| Crystal | Case | Theory | Remark | Result |
|---|---|---|---|---|
| a shorted capacitor of wurtzite AlN (0001) between Au(111) electrodes | 8 cation planes thick, fcc Au strained to fit the film, abrupt single-domain model | self-consistent HSE06 on r2SCAN+rVV10 geometries | the same calculation in HSE06 missed its lab check; the electrode is strained by up to 6.6%; a hybrid is unreliable in the metal | electron barrier (interface that the polarization points away from) 4.61 eV; electron barrier (interface that the polarization points toward) 3.18 eV; hole barrier (interface that the polarization points away from) 1.03 eV; hole barrier (interface that the polarization points toward) 2.46 eV |
| oxidative addition reaction PtCl₂(CO) + CH₄ → PtH(CH₃)Cl₂(CO) in the gas phase | - | CCSD(T)//ωB97X-D3(BJ) | the same calculation in ωB97M-V missed its lab check on transition metals' reaction enthalpies; a species has a lower, rearranged form | reaction enthalpy at 298 K 27.2 kJ/mol |
| Sc segregated at the Σ9 (114)[1-10] symmetric tilt grain boundary in bcc Mo | substitutional at a Mo site 2.9 Å from the GB plane, one solute per 0.84 nm² | r2SCAN meta-GGA | this method missed its lab check | segregation energy from a substitutional site in bulk Mo (negative if bound) 0.00 eV |
| cubic rocksalt (B1) Ga$_{0.75}$Sc$_{0.25}$N with 2.08% gadolinium substitution on the cation sublattice | zero pressure, one Ga$_{35}$Sc$_{12}$GdN$_{48}$ SQS | r2SCAN+rVV10 | - | effective coordination number of Ga 5.9; mean bond length of Ga 2.129 Å; effective coordination number of Sc 5.9; mean bond length of Sc 2.195 Å; effective coordination number of Gd 5.9; mean bond length of Gd 2.290 Å |
| electron-induced loss of a singly charged chlorine cation from gas-phase RuCl(CO) leaving neutral Ru(CO) and 2 free electrons | - | B2GP-PLYP-D3(BJ)//ωB97X-D3(BJ) | not checked against measurements; a ground state's spin is unsure | thermochemical threshold energy at 0 K 16.34 eV |
| adsorbed cyclo[CH$_2$CH$_2$CH$_2$CH$_2$CH] on the Al-terminated Al$_3$Ta(110) surface | - | rev-vdW-DF2 | - | net Bader charge on the adsorbate -0.75 e; work function change on adsorption (one adsorbate per 1.4 nm²) 0.06 eV; highest harmonic wavenumber of the adsorbate 2989 cm-1 |
| lone Ti adatom on free-standing phosphorene-like (puckered) monolayer SnS | - | r2SCAN+rVV10 with spin–orbit coupling | the same atoms are lower as another defect; one charge is never the lowest in HSE06 (negative U); such values missed their lab check | transition level above valence band (+1/0) 1.15 eV; transition level below conduction band (+1/0) 0.64 eV; transition level relative to the vacuum level (+1/0) -3.81 eV |
| a free-standing (101) film of 8 cation layers cut from polar orthorhombic (Pca21) ZrO2 | polar axis c, 1×2 cell, with 3 × (F⁻ added on the positive face and O replaced by F on the negative face) per 74 Å² cell | r2SCAN+rVV10 | not checked against measurements | mean cation Bader charge in cation layer 1 (counted from the polarization's positive face) 2.65 e; mean cation Bader charge in cation layer 2 (counted from the polarization's positive face) 2.68 e; mean cation Bader charge in cation layer 3 (counted from the polarization's positive face) 2.68 e; mean cation Bader charge in cation layer 4 (counted from the polarization's positive face) 2.68 e; mean cation Bader charge in cation layer 5 (counted from the polarization's positive face) 2.68 e; mean cation Bader charge in cation layer 6 (counted from the polarization's positive face) 2.67 e |